bare TiSi₂ (001) substrate (C54 phase), surface Ti atom (bonded to 8 Si, and to O of the adsorbate; level with the adsorbate-free surface's top heavy atom; one of 2 alike) beside intact adsorbed SO2, adsorbed at a surface density of 0.64 × 10¹⁴ per cm²; r²SCAN on r²SCAN+rVV10 geometries (remark: the thin slab distorts; the surface is metastable, as it has a lower form; at best metastable, as a reacted form is lower); ground-state Bader charge of Ti: 1.28 e; Q_Bader of Ti (final state, incl. core-hole charge): 0.88 e; max–min spread in initial-state Ti 2p3/2 chemical shifts among like atoms: 0.18 eV
pristine TiN (100) facet, surface Ti atom (bonded to 5 N, and to N of the adsorbate; 0.1 Å below the adsorbate-free surface's top heavy atom) beside intact adsorbed SiH3(NMe2), adsorbed at a surface density of 0.86 × 10¹⁴ per cm²; r²SCAN on r²SCAN+rVV10 geometries; ground-state Bader charge of Ti: 1.82 e; Q_Bader of Ti (final state, incl. core-hole charge): 1.45 e